Simulation summary

film of face-centered cubic Rh(100) on TiO₂(112) (I4₁/amd)
functional: r²SCAN+rVV10
shortest distance across: 2.02 Å
interface dipole: -0.421 eV

Fm-3m MgO(100) on F-43m LuNiSb(110)
functional: r²SCAN+rVV10 with HSE06 band edges
valence offset (film less substrate): -4.11 eV
conduction offset (film less substrate): 2.23 eV

In0.6875Ga0.3125As/Al0.8125Ga0.1875As0.625Sb0.375 on InP(001)
functional: HSE06 with spin–orbit coupling
electron barrier from the first layer into the second: 0.992 eV
hole barrier from the first layer into the second: 0.0528 eV
theoretical first layer's gap: 0.477 eV
theoretical second layer's gap: 1.52 eV

GaAs/In0.0625Ga0.9375As on GaAs(001)
functional: HSE06 with spin–orbit coupling
electron barrier from the first layer into the second: -0.0796 eV
hole barrier from the first layer into the second: -0.0332 eV
theoretical first layer's gap: 1.30 eV
theoretical second layer's gap: 1.19 eV

interface of SiGe (Ge content 62.5%) with SiGe (Ge content 87.5%), strained to Ge (001)
functional: HSE06 with spin–orbit coupling
electron barrier from the first layer into the second: 0.234 eV
hole barrier from the first layer into the second: -0.142 eV
theoretical first layer's gap: 0.719 eV
theoretical second layer's gap: 0.811 eV

film of face-centered cubic Ag(100) on trigonal La₂O₂Se(0001), lattice match 3
functional: r²SCAN+rVV10
remark: this method failed a lab check: work of separation
work of separation: 0.775 J/m²

R-3c GaF3(10-14) on R-3c AlF3(10-14), fit 2
functional: r²SCAN+rVV10 with HSE06 band edges
valence offset (film less substrate): -0.186 eV
conduction offset (film less substrate): -3.17 eV

interface of K₀.₅Na₀.₅NbO₃ with BaSn₀.₅Ti₀.₅O₃, strained to SrSnO₃ (001)
functional: a dielectric-dependent hybrid with spin–orbit coupling
hole barrier from the first layer into the second: 0.363 eV
theoretical first layer's gap: 2.87 eV
theoretical second layer's gap: 4.84 eV